Ca2Cd3Se4Te [Cm], uniaxial [100] strain of +0.75% | DFT-HSE06 | distance from cadmium to the furthest atom in its first coordination sphere 3.051 Å | mean strain normal to the load axis -0.211 %
CdZn7Se2Te6 [Pmm2], under biaxial strain of +1.6% in the (010) plane | DFT-r2SCAN | distance from cadmium to the furthest atom in its first coordination sphere 2.801 Å | strain perpendicular to the (010) plane -1.092 %